Simulation summary

At the PBEsol ΔSCF on r2SCAN+rVV10 geometries level, a surface Ga atom (bonded to 3 O, and to Cl of the adsorbate; 1.3 Å below the adsorbate-free surface's top heavy atom) beside reacted Si2Cl6 (split into Cl5Si2 (on O) and Cl (on Ga)) on amorphous InGaZnO4 with 6.9 OH groups/nm² (adsorbate coverage of 0.86 per nm²) (remark: its lab check passed, but had no case like this; one small patch, and a learned potential made the glass; the surface is metastable, as it has a lower form; other products may be lower) shows a binding energy offset of the gallium 2p3/2 photoemission peak from the substrate's own peak of 0.72 eV.